Simulation summary

compound, space group, case, expt., theory, remark, result
Rb2ZrI6, Fm-3m, -, -, HSE06 hybrid DFT, -, a 11.77 Å; theoretical density 4.168 g/cc; ⟨d_NN⟩ 3.148 Å; average distance between each I atom and its closest neighbour 2.858 Å
Co3Ge4PtZr2, No. 115, -, -, r2SCAN meta-GGA, -, theoretical density 9.350 g/cc; ⟨d_NN⟩ 2.428 Å; a 3.946 Å; unit cell dimension c 9.636 Å; mean bond length at the Ge site for 4-fold coordination 2.339 Å
GaHgInS4, No. 3, 2/2 superlattice, -, PET-OMat-S (machine-learned potential), -, formation energy per atom -0.50 eV/atom
GeS2Sc4Sn, No. 13, 2/2 superlattice, -, DFT (PBEsol), -, mean atomic volume 19.3 Å³/atom
BNi2, No. 140, -, "a = 4.99, c = 4.245 Å (CuAl2 type (C16), X-ray diffraction), density 7.9 g/cm³ (298 K)", r2SCAN meta-GGA, -, a 4.927 Å; unit cell dimension c 4.214 Å; theoretical density 8.323 g/cc; ⟨d_NN⟩ 2.111 Å; mean bond length at the Ni site for 15-fold coordination 2.446 Å
Fe2GePdPtSi, No. 99, 2/2 superlattice, -, rSCAN, -, calculated energy band gap 0.00 eV
VPdIr2Pt2, C2/m, 1 + 1 superlattice, -, HISS+SOC, -, DOS within ~0.4 eV of E_F 0.758 states/eV per atom
MgS2Se2Sr3, No. 99, 4/4 superlattice, -, r2SCAN meta-GGA, -, hole effective mass m_h* harmonically averaged over directions 0.593 mₑ
BaMgSr2, No. 99, -, -, MACE-MPA-0 (machine-learned potential), -, formation energy per atom -0.02 eV/atom
Zr6CN, P312, -, -, DFT (PBEsol), -, mean atomic volume 18.1 Å³/atom
rock-salt CdTe, Fm-3m, -, -, MGGAC, -, DOS within ~0.4 eV of E_F 0.339 states/eV per atom
NaCl-type MgSe, -, -, -, DFT (PBEsol), -, hole effective mass m_h* harmonically averaged over directions 0.344 mₑ
YAgGe, P63/mmc, -, -, r2SCAN meta-GGA, -, theoretical density 7.003 g/cc; ⟨d_NN⟩ 2.764 Å; a 4.433 Å; unit cell dimension c 7.507 Å; mean bond length at the Ge site for 3-fold coordination 2.559 Å
Ir2MgSn2, No. 59, -, -, MACE-MPA-0 (machine-learned potential), -, "Hill shear modulus 44.90 GPa; Young's modulus (Voigt–Reuss–Hill average) 120.4 GPa; ν (Hill average) 0.341; aggregate compressional wave velocity V_P 4.066 km/s; speed of sound (shear waves, polycrystal) 1.997 km/s; Θ_D (elastic) 249.9 K"
Ag4Au2NiPt, No. 7, 2/2 superlattice, -, EAM (force field), -, incompressibility 128 GPa
Ge2Po2STe, No. 6, 1/1 superlattice, -, HSE06 hybrid DFT, doubtful: it includes the strain energy of another functional's geometry, formation energy per atom 0.01 eV/atom
AlCr2Mn3, No. 123, -, -, WC, -, DOS within ~0.4 eV of E_F 0.872 states/eV per atom
S2Sn, No. 122, -, -, WC, -, m_e* 0.33 mₑ
Au2BaP2Sr, No. 119, 1/1 superlattice, -, r²SCAN+SOC, doubtful: it includes the strain energy of another functional's geometry, formation energy per atom -0.96 eV/atom
Al2In2NPSb2, No. 25, 1/1 superlattice, -, PET-OMat-S (machine-learned potential), -, formation energy per atom -0.06 eV/atom
CeSnO4, R-3m, 1 + 1 superlattice, -, DFT-LDA, -, calculated energy band gap 1.74 eV
Zn2C, Fm-3m, -, -, DFT (PBEsol), doubtful: two programs disagree under PBEsol, index of refraction n for 589 nm light 3.959
HNbSSe, No. 160, 1/1 superlattice, -, rev-vdW-DF2, -, mean atomic volume 15.8 Å³/atom
CoCr3Nb2, No. 166, -, -, SOGGA, doubtful: it includes the strain energy of another functional's geometry, formation energy per atom -0.06 eV/atom
SnTi3, No. 221, -, -, TPSS, -, DOS within ~0.4 eV of E_F 1.493 states/eV per atom
AlGaPd2, No. 123, 3/3 superlattice, -, DFT (PBEsol), -, mean atomic volume 14.2 Å³/atom
AsPS4Sc6, No. 47, 1/1 superlattice, -, PET-OMat-S (machine-learned potential), -, mean atomic volume 18.5 Å³/atom
AgAuIn4, No. 187, 1/1 superlattice, -, DFT (PBEsol), -, formation energy per atom -0.05 eV/atom
IrRhSi2, No. 11, 1/1 superlattice, -, PET-OMat-S (machine-learned potential), -, Θ_D (elastic) 416.0 K
CrMnV, No. 65, 1/1 superlattice, -, DFT (PBEsol), -, mean atomic volume 11.4 Å³/atom
CoSi, No. 59, -, -, DFT (PBEsol), -, DOS within ~0.4 eV of E_F 0.689 states/eV per atom; spin polarization ratio near the Fermi energy 1.57 %; largest on-site spin moment 0.371 Bohr magnetons
BTi, No. 63, -, BTi (Pnma): formation enthalpy -160 kJ/mol (298 K), PET-OMAD-S (machine-learned potential), -, formation energy per atom -0.89 eV/atom